Calculated properties

According to r2SCAN, Ir2La6PdRh (space group No. 146) has a G of 17.6 GPa, a Young's modulus E of 47.0 GPa, a transverse contraction ratio of 0.33, a density of 7.81 g/cm3, an incompressibility K of 46.8 GPa and an elastic anisotropy (universal index) of 0.14.

According to r2SCAN, As2Rh2Sr (space group No. 129) has a principal EFG component V_zz at the Sr site of 0.21 ×10²¹ V/m², an EFG asymmetry (Sr) of 0.00, a modulus of the strontium nuclear quadrupole coupling e²Qq/h of 1.52 MHz and a highest nuclear quadrupole resonance frequency of strontium of 0.254 MHz.

According to r2SCAN, Mg5IrAg4 (space group P4/mmm) has an iridium 5d occupation number per atom of 8.7, a centroid of the occupied Ir 5d PDOS (E_F = 0) of -2.15 eV, a silver 4d occupation number per atom of 9.9 and a centroid of the occupied Ag 4d PDOS (E_F = 0) of -5.37 eV.

At the r²SCAN+U+rVV10 level, KWCl6 (potassium hexachlorotungstate(V)) (space group No. 15) shows a mean atomic volume of 25.5 A^3/atom.

According to r²SCAN+rVV10, AtBrMg (space group No. 12) has an energy above hull (E_hull) of 18 meV per atom, a density of 5.41 g/cm3 and a ΔH_f (incl. SOC) of -1.241 eV atom⁻¹.

According to r2SCAN, Ag2Cs3F9Na (space group No. 164) has a principal EFG component V_zz at the Na site of -0.53 ×10²¹ V/m², an EFG asymmetry (Na) of 0.32, a modulus of the sodium nuclear quadrupole coupling e²Qq/h of 1.33 MHz, a highest nuclear quadrupole resonance frequency of sodium of 0.675 MHz, a principal EFG component V_zz at the Ag site of -11.1 ×10²¹ V/m² and an EFG asymmetry (Ag) of 0.07.

At the r2SCAN level, V3WMo (space group C2/m) shows a DOS(E_F) (with SOC) of 1.01 per eV per atom.

At the r2SCAN level, Ag2Al7La3 (space group No. 166) shows a real dielectric function ε_1(633 nm) of -2.9 and an imaginary part of the dielectric function at 633 nm of 33.

At the r²SCAN+rVV10 shifted to the HSE06 gap level, C3H14FGe2InN2O7 (space group No. 2) shows a direct absorption onset at α = 1 μm⁻¹ of 5.34 eV, a calculated absorption edge offset above E_g of 0.11 eV, a direct absorption onset at α = 10 μm⁻¹ of 6.35 eV, a 589 nm absorption coefficient due to k-conserving transitions of 0.00 per μm and a η_max of an ideal 0.5 μm thick solar cell (direct transitions only) of 0.0 %.

According to r²SCAN+rVV10, AlGaTe4Zn (space group No. 82) has an energy separation between the two highest valence bands of 0.00 eV.

At the r2SCAN level, Ce2Rh15Si7 (space group No. 221) shows a calculated bandgap energy of 0.00 eV.

At the r²SCAN+rVV10 level, Rb2Sc2PaS6 (space group C2/m) shows an average Bader charge of Rb of 0.82 e, an average Bader charge of Sc of 1.88 e, an average Bader charge of Pa of 2.24 e and an average Bader charge of S of -1.28 e.